Calculated properties

formula & symmetry & case & theory & remark & result \\
\hline
3C-SiC (F-43m) with Mn on 3.12% of the C sites (1.5×10²¹ cm⁻³) & - & periodic array of neutral dopants, at the undoped r2SCAN lattice, site symmetry m, no spin-orbit coupling & LAK on r2SCAN geometries & not checked against measurements; another form is close in energy, and other methods may prefer it; the valence band edge is ill-defined & computed mean energy of the second-lowest minority-spin in-gap impurity band relative to the VBM 1.21 eV; computed bottom of the second-lowest minority-spin impurity band in the forbidden gap, referenced to the valence band top 1.07 eV; computed top of the second-lowest in-gap impurity band (minority spin) vs. VBM 1.26 eV; occupation of the second-lowest minority-spin in-gap impurity band 100 %; Mn character of the second-lowest minority-spin in-gap impurity band 62 %; contribution from atoms neighbouring the Mn impurity to the second-lowest-lying minority-spin defect band in the gap 13 % \\
amorphous oxide with a metal composition of In:Ga:Zn = 1:1:4 & - & Zn atom (bonded to 4 O; 3.98 Å from the defect) at an O vacancy (charge 0; the missing O was bonded to 4 Zn; nearest metals Zn at 1.6 Å, Zn at 1.9 Å, Zn at 1.9 Å, Zn at 3.0 Å and In at 3.6 Å) & r2SCAN & such values missed their lab check; a learned potential made the glass & C_Q (e²qQ/h) of ⁶⁷Zn 22.1 MHz; quadrupolar asymmetry parameter η$_{Q}$ 0.58 \\
h-boron nitride & - & Si substituting for B, total spin moment of 0 μB in the +1 charge state and 1 μB in the 0 charge state & DD-r2SCAN & one vibration describes it poorly; such values missed their lab check & Huang-Rhys parameter for charge state +1, from the relaxed geometry of charge state 0 43; effective harmonic phonon energy of the q = +1 potential energy curve in the +1/0 configuration coordinate diagram 43 meV; effective harmonic phonon energy of the q = 0 potential energy curve in the +1/0 configuration coordinate diagram 26 meV; free-to-bound emission linewidth at 0 K (hole capture in charge state 0) 0.45 eV \\
the reactant complex of the gas-phase protolysis MoH2(EtCp)2 + HI → MoH(EtCp)2I + H2 & - & singlet & PW6B95-D3(BJ)//ωB97X-D3(BJ) & not checked against measurements & relative enthalpy ΔH at 298 K (isolated reactants taken as zero) -34.3 kJ mol⁻¹ \\
IrAl & Pm-3m & Cr migration by the vacancy mechanism, on Al's site, paired with a vacancy of Al & r2SCAN & this method missed its lab check; the ideal crystal is unstable in this method & activation energy of diffusion at a fixed vacancy concentration 3.56 eV \\
migration of interstitial O along the Σ3 (112) symmetric tilt grain boundary about [1-10] in CsCl-structured RuAl & - & - & RPBE & not checked against measurements & E$_{m}$ along [1-10] 1.07 eV; E$_{m}$ along [11-1] 1.61 eV; lowest-direction migration energy relative to bulk -0.19 eV; migration barrier in the easiest direction minus the bulk's, plus the segregation energy -0.80 eV \\
hydroxylated α-cristobalite SiO$_{2}$(101) (single silanols, 4.9 OH/nm²) & - & reaction O-H* + BCl3 + pyridine → O-BCl2* + pyridine·HCl (first ligand exchange), 1.63 nm² supercell & r2SCAN+rVV10 & - & computed initial band gap E$_{g}$ of the thin slab with its surface states 6.71 eV; computed band gap of the thin slab after the reaction step (surface states included, any gas-phase product removed) 6.33 eV \\
TiN & Fm-3m & randomly placed S atoms on N sites, 12.0 per 100 lattice sites, or 24% of the N sites & PBEsol & - & d$_{min}$(S–S) 2.82 Å; minimum interatomic distance r$_{min}$ for S-N pairs 2.88 Å; minimum interatomic distance r$_{min}$ for S-Ti pairs 2.23 Å; d$_{min}$(N–N) 2.90 Å; minimum interatomic distance r$_{min}$ for N-Ti pairs 1.94 Å; d$_{min}$(Ti–Ti) 2.55 Å \\
Langmuir–Hinshelwood step Ni(tmeda)Cl$_{2}$* + Al(C$_{2}$H$_{5}$)$_{3}$* → Ni(tmeda)Cl* + Al(C$_{2}$H$_{5}$)$_{3}$Cl* on Al-terminated NiAl(100) & - & tmeda: tetramethylethylenediamine & optB88-vdW//rev-vdW-DF2 & this method puts whole depositions too far uphill & energy change of the surface reaction, each species adsorbed on its own -0.29 eV \\
substitutional Cu on an In site with added H near the amorphous HfO$_{2}$/amorphous In$_{2}$O$_{3}$ interface & - & 3.2 Å into the a-In$_{2}$O$_{3}$ from interface 1 & r2SCAN & one site in one model; a metastable level in HSE06; the glass itself may hold the carrier; its depth differs with its charge; not checked against measurements & thermodynamic charge-state transition energy (+1/0) measured from the valence band top of amorphous In$_{2}$O$_{3}$ 0.97 eV \\
3C-silicon carbide & F-43m, No. 216 & P-vacancy pair (P$_{\mathrm{Si}}$–V$_{\mathrm{Si}}$), 3C polytype, charge state -1, point group Cs & HSE06 at r2SCAN's lattice & - & shortest P–C bond length at the defect 1.704 Å \\
Sb_Ge-doped rutile-type GeO$_{2}$ (P42/mnm) at 2.08% Ge-site occupancy (7.5×10^20 cm^-3) & - & non-SOC calculation, ordered array of neutral impurities, host at its undoped r2SCAN lattice constants & LAK on r2SCAN geometries & the same calculation in HSE06 missed its lab check & BM shift (undoped host, RBA, same electron density n) 1.024 eV; electron optical mass (pristine host, rigid-band model, same carrier concentration) 0.415 mₑ; unscreened Drude plasma frequency of the pure host with equivalent rigid-band electron doping 1.57 eV \\